Calculated properties

We ran r2SCAN on monoclinic CeZrPd2Sb2 (space group C2/m, No. 12) (uniaxial strain ∥ [11-20]: -3%) and found that its largest local spin magnetic moment μ_spin is 0.975 μB.
When rhombohedral GdGa3O6 (space group R3, No. 146) (uniaxial strain ∥ [0001]: -1.2%) is calculated with PBEsol, the largest local spin magnetic moment μ_spin is 6.831 μB, the E_strain is 0.952 meV atom⁻¹ and the uniaxial normal stress (compression negative) is -2.352 GPa.
We ran LDA on trigonal Li3CeBi2 (space group P-3m1, No. 164) (biaxially strained by -1.5% in the (10-10) plane) and found that its largest local spin magnetic moment μ_spin is 0.893 μB.
When rhombohedral La2CoNiO6 (space group R-3, No. 148) is calculated with r2SCAN, the largest local spin magnetic moment μ_spin is 1.470 μB.